Calculated properties

reaction CH2* + O* → CH* + OH* on the Rh(100) surface by harmonic transition-state theory on optB88-vdW//rev-vdW-DF2 (remark: the same calculation in rev-vdW-DF2 missed its lab check on barriers) => log10 of the forward rate constant in s⁻¹ (200 °C, per site at unit coverages) 4.7, log10 of the forward rate constant in s⁻¹ (300 °C, per site at unit coverages) 6.0, log10 of the forward rate constant in s⁻¹ (400 °C, per site at unit coverages) 6.9, log10 of the backward rate constant in s⁻¹ (300 °C, per site at unit coverages) -0.2
reaction MoHCp(CO)3* → MoCp(CO)3* + H* on Mo(110) precovered with 9.1 CO per nm², 1.75 nm² of surface per periodic cell by harmonic transition-state theory on r2SCAN+rVV10//rev-vdW-DF2 (remark: the same calculation in rev-vdW-DF2 missed its lab check on clean surfaces' barriers; may be too fast, as any rise to the separated fragments isn't counted) => log10 of the forward rate constant in s⁻¹ (200 °C) 12.1, log10 of the forward rate constant in s⁻¹ (300 °C) 12.3, log10 of the forward rate constant in s⁻¹ (400 °C) 12.4
CH3CH2I* decomposition to CH3CHI* and H* on the (0001) face of ruthenium carrying 2.5 acetylacetonate groups per square nanometer, 1.59 nm² cell, acac: acetylacetonate by harmonic transition-state theory on RPBE//rev-vdW-DF2 (remark: the barrier may be too high, as the path starts above the reactants' lowest state; the reactant is unbound in this method, so this means little) => log10 of the forward rate constant in s⁻¹ (200 °C) 5.3, log10 of the forward rate constant in s⁻¹ (300 °C) 6.5, log10 of the forward rate constant in s⁻¹ (400 °C) 7.4
dissociation of adsorbed Ir(CH3C(O)CHC(CH2)O)(C2H4)2 into adsorbed Ir(C2H4)2 and adsorbed CH3C(O)CHC(CH2)O on Ir(100) by harmonic transition-state theory on r2SCAN+rVV10//rev-vdW-DF2 (remark: the same calculation in rev-vdW-DF2 missed its lab check on barriers; a bond is so stretched that an adsorbate may be little more than its pieces; the barrier may be too low, as DFT didn't follow the whole path) => log10 of the forward rate constant in s⁻¹ (200 °C) 10.7, log10 of the forward rate constant in s⁻¹ (300 °C) 11.1, log10 of the forward rate constant in s⁻¹ (400 °C) 11.3, log10 of the backward rate constant in s⁻¹ (300 °C, per site at unit coverages) 3.3